First-principles data

Compound	Symmetry	Case	Functional	Remark	Result
vanadium disilicide (VSi2)	P6222	F bound to the V vacancy, relative to the defect-free crystal, F adjacent to 3 Si, HF as F source and H2 as by-product, pure V as reservoir for the removed V	PBEsol on rescaled r2SCAN geometries	not checked against measurements	dissolution energy neglecting zero-point vibrations 4.76 eV; solution energy E_sol with r²SCAN ZPE 4.70 eV
Ni2Al3 intermetallic	P-3m1	B bound to the Al vacancy, lowest-energy Al site, B coordinated by 6 Ni and 6 Al, vacancy formation energy included, B from B2H6 releasing H2, Al referenced to the pure element	PBEsol on rescaled r2SCAN geometries	not checked against measurements	dissolution energy neglecting zero-point vibrations 2.01 eV; solution energy E_sol with r²SCAN ZPE 1.62 eV
a-SiOₓ (x = 1.5, Si44O66 model)	-	one HF molecule, at the minimum-energy site of one simulation cell, centre 2.68 Å from the closest atom of the guest-free glass, closest contact H···O = 1.73 Å	PBE0-D3(BJ) on r2SCAN+rVV10 geometries	not checked against measurements; the glass is a bond-switching model	incorporation energy relative to the isolated gas species (negative if bound) -0.46 eV
titanium monosilicide (TiSi)	Pnma	He_i, most favorable site, He coordination: 4 Ti + 2 Si, reference state: He(g)	RPBE on rescaled r2SCAN geometries	not checked against measurements	dissolution energy neglecting zero-point vibrations 3.95 eV; solution energy E_sol with r²SCAN ZPE 4.04 eV
RuSi	Pm-3m	interstitial V	PBEsol on r2SCAN geometries	not checked against measurements; the lone guest isn't fully relaxed; it pushes an atom of Si off its site	dissolution energy of V, referenced to bulk V 6.89 eV
Nb2O5 with an amorphous structure	-	one N2 molecule, at the minimum-energy site of one simulation cell, centre 1.13 Å from the closest atom of the guest-free glass, closest contact N···O = 2.66 Å	r2SCAN+rVV10	not checked against measurements; a learned potential made the glass; bonds of the glass change; the energy may include a settling of the glass	incorporation energy relative to the isolated gas species (negative if bound) -0.60 eV; vibrational zero-point contribution to the solution energy E_sol 0.05 eV
zirconium disilicide (ZrSi2)	Cmcm	Os_i	PBEsol on r2SCAN geometries	not checked against measurements	dissolution energy of Os, referenced to bulk Os -0.02 eV
W atom inserted into amorphous Ta3N5	-	total charge +2, EF halfway between the band edges, sample mean over cells with the metal at each cell's lowest-energy site	r2SCAN+rVV10 on r2SCAN geometries	not checked against measurements; a learned potential made the glass; charge or spin leaves the guest in some cells; the glass settled further in some cells	dissolution energy relative to bulk W -2.95 eV; formation energy with μ_W set to the energy of an isolated W atom -11.31 eV
iridium oxide (IrO2)	P42/mnm	S bound to the Ir vacancy, relative to the defect-free crystal, S adjacent to 3 O, H2S as S source and H2 as by-product, pure Ir as reservoir for the removed Ir	RPBE on rescaled r2SCAN geometries	not checked against measurements	dissolution energy neglecting zero-point vibrations 2.87 eV; solution energy E_sol with r²SCAN ZPE 2.81 eV
Ti3SiC2	P63/mmc	Sn on Ti's site, the lowest of the inequivalent sites	PBEsol on r2SCAN geometries	not checked against measurements	dissolution energy of Sn with elemental bulk Sn and Ti as reference states 4.83 eV
pentatitanium trisilicide (Ti5Si3)	P63/mcm	C_i, most favorable C site, 6-fold coordinated by Ti, μ_C = μ(diamond)	RPBE on rescaled r2SCAN geometries	not checked against measurements	dissolution energy neglecting zero-point vibrations -1.81 eV
tantalum disilicide (TaSi2)	P6222	Hf_Ta, chemical-potential range limited by precipitation of the pure elements or by vacancies forming spontaneously, without other compounds as competing phases	DFT (r2SCAN)	not checked against measurements	Hf impurity formation energy in the Ta-rich limit, referenced to bulk Hf -0.05 eV; Hf impurity formation energy in the Si-rich limit, referenced to bulk Hf -1.43 eV
titanium trialuminide (TiAl3)	I4/mmm	Br_i, most stable, Br replaces an Al atom and kicks it out, 6 Al and 3 Ti around Br, host Al displaced off lattice sites, μ_Br from HBr decomposing to give off H2	RPBE on rescaled r2SCAN geometries	not checked against measurements	dissolution energy neglecting zero-point vibrations 5.18 eV; solution energy E_sol with r²SCAN ZPE 5.18 eV
Ta2C	P-3m1	Pd on C's site, rich limits set by the pure elements or spontaneous vacancies, ignoring other compounds	optB86b-vdW on r2SCAN geometries	not checked against measurements	Pd impurity formation energy in the Ta-rich limit, referenced to bulk Pd 4.77 eV; Pd impurity formation energy in the C-rich limit, referenced to bulk Pd 6.76 eV
niobium nitride Nb4N3	I4/mmm	Os_i	optB86b-vdW on r2SCAN geometries	not checked against measurements	dissolution energy of Os, referenced to bulk Os 6.10 eV
vanadium aluminum carbide (V2AlC)	P63/mmc	La_Al	RPBE on r2SCAN geometries	not checked against measurements; may not be converged with the cell's size	dissolution energy of La with elemental bulk La and Al as reference states 3.40 eV
iridium monosilicide (IrSi)	Pnma	Sb_Ir	PBEsol on r2SCAN geometries	not checked against measurements	dissolution energy of Sb with elemental bulk Sb and Ir as reference states 3.17 eV
ruthenium aluminide (RuAl)	Pm-3m	Ir_Al	optB86b-vdW on r2SCAN geometries	not checked against measurements	dissolution energy of Ir with elemental bulk Ir and Al as reference states 2.13 eV
dimolybdenum carbide (Mo2C)	Pbcn	Ca_Mo, chemical-potential range limited by precipitation of the pure elements or by vacancies forming spontaneously, without other compounds as competing phases	PBEsol on r2SCAN geometries	not checked against measurements	Ca impurity formation energy in the Mo-rich limit, referenced to bulk Ca 1.84 eV; Ca impurity formation energy in the C-rich limit, referenced to bulk Ca 1.53 eV
purple plague (AuAl2)	Fm-3m	Rh_Au, chemical-potential range limited by precipitation of the pure elements or by vacancies forming spontaneously, without other compounds as competing phases	RPBE on r2SCAN geometries	not checked against measurements	Rh impurity formation energy in the Au-rich limit, referenced to bulk Rh -1.03 eV; Rh impurity formation energy in the Al-rich limit, referenced to bulk Rh -2.29 eV
Ni atom inserted into amorphous Y2Si2O7	-	total charge +1, EF halfway between the band edges, sample mean over cells with the metal at each cell's lowest-energy site	PBEsol on r2SCAN geometries	not checked against measurements; a learned potential made the glass	dissolution energy relative to bulk Ni 1.83 eV; formation energy with μ_Ni set to the energy of an isolated Ni atom -3.63 eV
Zn atom inserted into amorphous ZrSiO4	-	q = 0, average of the lowest-energy sites of the cells	PBEsol on r2SCAN geometries	not checked against measurements; a learned potential made the glass	dissolution energy relative to bulk Zn 1.40 eV; formation energy with μ_Zn set to the energy of an isolated Zn atom -0.18 eV
Mo3Al intermetallic	Pm-3n	B bound to the Al vacancy, B–Mo coordination number 12, E_f(V_Al) included, reference states: rhombohedral α-B and elemental Al	PBEsol on rescaled r2SCAN geometries	not checked against measurements	dissolution energy neglecting zero-point vibrations 1.68 eV
Ag atom inserted into amorphous AlN	-	q = 0, average of the lowest-energy sites of the cells	r2SCAN+rVV10 on r2SCAN geometries	not checked against measurements; a learned potential made the glass; the glass settled further in some cells; charge or spin leaves the guest in some cells	dissolution energy relative to bulk Ag 2.32 eV; formation energy with μ_Ag set to the energy of an isolated Ag atom -0.85 eV